Calculated properties

| formula | symmetry | system | functional | remark | result | measured |
|---|---|---|---|---|---|---|
| TiSiC2 | P3m1 | - | DFT-PBE | - | harmonic average of the effective mass of holes over crystal directions 0.376 m_e | - |
| tetragonal rutile SnO₂ | - | under biaxial strain of +3% in the (001) plane | DFT-PBEsol | - | harmonic average of the effective mass of holes over crystal directions 1.465 m_e; ΔE vs. the undeformed cell 17.90 meV/atom; direction-averaged in-plane stress σip (positive for tension) 7.694 GPa | - |
| beta-Li₃N | - | - | PBEsol+SOC | - | harmonic average of the effective mass of holes over crystal directions 1.189 m_e | - |
| CaWO₄ | I4₁/amd | - | DFT-PBEsol | doubtful | harmonic average of the effective mass of holes over crystal directions 6.332 m_e | - |
| cubic Li₃Sb | - | - | LDA (VWN) | - | harmonic average of the effective mass of holes over crystal directions 0.283 m_e | - |
| double perovskite Ba₂MgWO₆ | Fm3̄m | - | vdW-DF2 | doubtful | harmonic average of the effective mass of holes over crystal directions 1.611 m_e | - |
| Li2CN2 | I4/mmm | - | DFT-PBEsol | - | harmonic average of the effective mass of holes over crystal directions 1.108 m_e; GH 15.33 GPa; Young's modulus (Voigt–Reuss–Hill average) 41.85 GPa; C11 63.27 GPa; C12 31.57 GPa | - |
| rock salt CaSe | - | - | WC+SOC | - | harmonic average of the effective mass of holes over crystal directions 0.365 m_e | - |
| CdMgSSe | R3m | - | DFT-PBEsol | - | harmonic average of the effective mass of holes over crystal directions 0.389 m_e; GH 16.24 GPa; Young's modulus (Voigt–Reuss–Hill average) 44.29 GPa; C11 82.04 GPa; C12 43.75 GPa | - |
| hexagonal La2O2S | P-3m1 | +4.5% biaxial strain in the (0001) plane, other dimensions held | DFT-PBEsol | - | harmonic average of the effective mass of holes over crystal directions 1.887 m_e; ΔE vs. the undeformed cell 52.36 meV/atom; direction-averaged in-plane stress σip (positive for tension) 8.733 GPa | - |
| AlSb | F4̄3m | uniaxial strain ∥ [111]: +2.25%, transverse dimensions constant | GLLB-SC | - | harmonic average of the effective mass of holes over crystal directions 0.214 m_e | unstrained AlSb (F-43m): hole mass 0.39 m_e |
| BN | F4̄3m | under biaxial strain of +2% in the (001) plane, other dimensions fixed | GLLB-SC | - | harmonic average of the effective mass of holes over crystal directions 0.548 m_e | - |
| MgZnO₂ | P6̄m2 | - | DFT-PBE | - | harmonic average of the effective mass of holes over crystal directions 1.025 m_e | - |
| hexagonal La₂O₃ | P3̄m1 | [0001] axis strained uniaxially by -2.4% | WC | doubtful | harmonic average of the effective mass of holes over crystal directions 1.711 m_e | - |
| wurtzite ZnO | - | under biaxial strain of +1% in the (0001) plane | DFT-PBE | - | harmonic average of the effective mass of holes over crystal directions 0.391 m_e; ΔE vs. the undeformed cell 1.567 meV/atom; direction-averaged in-plane stress σip (positive for tension) 2.128 GPa | unstrained ZnO (wurtzite, P63mc): hole mass 0.59 m_e |
| K₂PdBr₄ | P4/mmm | uniaxial strain ∥ [001]: +3%, transverse dimensions constant | DFT (r2SCAN) | doubtful | harmonic average of the effective mass of holes over crystal directions 3.845 m_e | - |
| zinc blende CdTe | - | under biaxial strain of +2.4% in the (001) plane, other dimensions fixed | WC | - | harmonic average of the effective mass of holes over crystal directions 0.108 m_e | unstrained CdTe (zincblende, F-43m): hole mass 0.63 m_e (300 K) |
| ZrNiGe half-Heusler | - | - | MS2 | - | harmonic average of the effective mass of holes over crystal directions 0.581 m_e | - |
| Li₄H₃Cl | Pm3̄m | - | DFT-PBE | doubtful | harmonic average of the effective mass of holes over crystal directions 1.442 m_e | - |
| ZnTe | F4̄3m | under biaxial strain of -3.6% in the (001) plane, other dimensions fixed | revPBE+D3(BJ) | - | harmonic average of the effective mass of holes over crystal directions 0.211 m_e; ΔE vs. the undeformed cell 27.51 meV/atom; direction-averaged in-plane stress σip (positive for tension) -4.818 GPa | unstrained ZnTe (zincblende, F-43m): hole mass 0.65 m_e |
| MgHgS₂ | P4̄m2 | [001] axis strained uniaxially by -2% | revPBE | - | harmonic average of the effective mass of holes over crystal directions 0.394 m_e | - |
| HGaO₂ | Pnnm | fixed HAlO₂ cell | DFT-PBE | doubtful | harmonic average of the effective mass of holes over crystal directions 1.659 m_e | - |
| Al2AsSb | P-4m2 | +1.5% biaxial strain in the (001) plane | DFT-PBEsol | - | harmonic average of the effective mass of holes over crystal directions 0.171 m_e; GH 33.23 GPa; Young's modulus (Voigt–Reuss–Hill average) 83.65 GPa; C11 107.0 GPa; C12 24.15 GPa | - |
| Cs₄I₃Cl | Im3̄m | - | DFT-PBE | - | harmonic average of the effective mass of holes over crystal directions 0.876 m_e; GH 8.11 GPa; Young's modulus (Voigt–Reuss–Hill average) 20.67 GPa; isotropic Poisson ratio (VRH) 0.275; aggregate compressional wave velocity VP 2.444 km/s; polycrystalline shear wave velocity 1.361 km/s | - |